Computed values

Compound, Space group, System, Method, Result
HfZr2Cr2N5, C2/m, "(100) facet, 10.4 Å film", HSE06 hybrid DFT, density of states within about 0.2 eV of the Fermi level 0.119 states/eV per atom; spin polarisation near the Fermi level -30.50 %
VSn2, P6_222, "(0001) facet, 9.7 Å film", r2SCAN meta-GGA, density of states within about 0.2 eV of the Fermi level 0.484 states/eV per atom; spin polarisation near the Fermi level -46.59 %; largest spin moment on one atom 2.707 μB
YGaGe, P3m1, -, WC, density of states within about 0.2 eV of the Fermi level 0.159 states/eV per atom; mean Fermi velocity 5.443 10⁵ m/s
LaAg5Zn7, C2, "(100) facet, 13.7 Å film", HSE06 hybrid DFT, density of states within about 0.2 eV of the Fermi level 0.403 states/eV per atom
YB, Cmcm, -, DFT (PBEsol), density of states within about 0.2 eV of the Fermi level 0.670 states/eV per atom; mean Fermi velocity 4.162 10⁵ m/s
FePdNi4, C2/m, -, DFT (PBEsol), density of states within about 0.2 eV of the Fermi level 0.912 states/eV per atom; spin polarisation near the Fermi level -65.98 %; shear modulus (Hill average) 98.69 GPa; Young's modulus (Hill average) 257.4 GPa; largest spin moment on one atom 2.873 μB; Poisson's ratio (Hill average) 0.304
TaW5Mo, Fmm2, "(100) facet, 7.9 Å film", BEEF-vdW, density of states within about 0.2 eV of the Fermi level 0.874 states/eV per atom
Sr6Sb3O2, I4/mmm, "(101) surface, 9.7 Å film", HISS, density of states within about 0.2 eV of the Fermi level 0.660 states/eV per atom
epsilon1-Cu3Ge, -, "(100) facet, 8.3 Å film", DFT (PBEsol), density of states within about 0.2 eV of the Fermi level 0.266 states/eV per atom
CoNiCu4, R-3m, -, DFT (PBEsol), density of states within about 0.2 eV of the Fermi level 1.178 states/eV per atom; spin polarisation near the Fermi level -56.18 %; largest spin moment on one atom 1.425 μB
NbSi2C3, Imm2, -, r2SCAN meta-GGA, density of states within about 0.2 eV of the Fermi level 0.386 states/eV per atom
Sc6ZnTe2, P-62m, "(10-10) facet, 20.0 Å film", HSE06 hybrid DFT, density of states within about 0.2 eV of the Fermi level 0.684 states/eV per atom